DFT results

monoclinic MgRh₂Zn₃ [P2₁/m, monoclinic], (010) surface plane, slab thickness = 8.1 Å by AM05 (remark: doubtful: it includes the strain energy of another functional's geometry) -> surface energy 1.93 J m⁻²
monoclinic CoInNiSb [P2₁, monoclinic], (100) surface plane, slab thickness = 14.6 Å by HSE12s (remark: doubtful: it includes the strain energy of another functional's geometry) -> surface energy 0.60 J m⁻²
delta-Al₃Ni₂, (112̄0) surface plane, slab thickness = 8.0 Å by r²SCAN+rVV10 -> surface energy 2.08 J m⁻²
monoclinic CdMgSSe [Pm, monoclinic], (010) surface plane, slab thickness = 14.6 Å by r²SCAN+SOC (remark: doubtful: it includes the strain energy of another functional's geometry) -> surface energy 0.50 J m⁻²
rhombohedral CsPrS₂ [R3̄m, rhombohedral], (112̄0) surface plane, slab thickness = 4.2 Å by PET-OMat-S (machine-learned potential) -> surface energy 0.36 J m⁻²
Pt2AgGa2 [P4/mbm], (100) surface, 7.4 Å film by r²SCAN+SOC -> surface energy 1.48 J m⁻²
monoclinic AlGa₄P₄Sb [Cm, monoclinic], (010) surface plane, slab thickness = 7.9 Å by SevenNet-l3i5 (machine-learned potential) -> surface energy 0.64 J m⁻²
MgCd2Hg2S5 [Imm2], (100) surface, 8.2 Å film by MACE-MPA-0 (machine-learned potential) -> surface energy 0.28 J m⁻²